Computed values

- 4H-SiC [P63mc], Mo on Si's site, 4H polytype, quasi-cubic (k) Si site, charge +2, no free-carrier scattering, 1e20 defects/cm³, averaged over directions: HSE06 (partly with r²SCAN force constants) + T-matrix and Boltzmann transport (remark: the same calculation in r2SCAN missed its lab check on dopants that give free carriers; the defect's scattering is probably a little low; from a small supercell, whose images affect the defect strongly) lattice thermal conductivity at 200 K 275 W/(m K), lattice thermal conductivity at 400 K 131 W/(m K), lattice thermal conductivity at 600 K 91.6 W/(m K)